Computed values

YPt₅Te (P4/mmm) by DFT (PBEsol) → min. optical phonon freq. at Γ (imag. as negative) 75.57 cm^-1, phonon-limited basal-plane resistivity at 300 K 30.45 μΩ·cm, ρ_c (phonon-limited, 300 K) 27.59 μΩ·cm, electron-phonon coupling strength λ 0.384, electronic mean free path ℓ at 300 K 7.238 nm
rutile vanadium(IV) oxide, at 2.5 GPa by PET-OMat-S (machine-learned potential) (remark: doubtful: it relaxed to a cell whose proportions differ from the given one's by over 8%) → min. optical phonon freq. at Γ (imag. as negative) 168.9 cm^-1